First-principles data

We ran WC on Ga2GeTe(110) surface (I-42d, no. 122) (film 16.8 angstroms in thickness) and found that its IP is 4.51 eV.

We ran hybrid DFT (HSE06) on a slab model of the (100) surface of KGeF3 (film thickness ~14 Å, plane indexed on the ordered lattice, Cs replacing the outermost K atoms) and found that its IP is 5.11 eV.

We ran DFT (r2SCAN) on SrHfSb2(11-20) surface (R-3m, no. 166) (film 4.2 angstroms in thickness) and found that its IP is 4.41 eV.

When a two-dimensional structure of ScTaO4 (P2/m, no. 10) (thickness of 3 layers) is calculated with r²SCAN+D3(BJ), the IP is 8.33 eV.

When the (110) surface of Y2V2O7 (C2/m) (5.3 Å film) is calculated with DFT (r2SCAN), the IP is 3.46 eV.

When BeTl2GeTe4(001) surface (I-42m, no. 121) (film 13.1 angstroms in thickness) is calculated with DFT (PBEsol), the IP is 4.70 eV.

We ran HISS on Ba2TbNbO6(100) surface (I4/m, no. 87) (film 5.9 angstroms in thickness) and found that its IP is 6.03 eV.

When a slab model of the (001) surface of LaBiO4 (film thickness ~10 Å, plane indexed on the ordered lattice, Se replacing the outermost O atoms) is calculated with vdW-DF-cx, the IP is 5.73 eV.

When a two-dimensional structure of LaH2Cl (R-3m, no. 166) (1L) is calculated with DFT-LDA, the IP is 6.23 eV.

We ran DFT (PBEsol) on the (010) surface of Na5Cl4Br (C2/m) (8.0 Å film) and found that its IP is 6.18 eV.

When CdO(001) surface (Pm-3n, no. 223) (film 11.4 angstroms in thickness) is calculated with hybrid DFT (HSE06), the IP is 5.99 eV.

When SrMg3SnN4(010) surface (Cm, no. 8) (film 6.9 angstroms in thickness) is calculated with optPBE-vdW, the IP is 4.18 eV.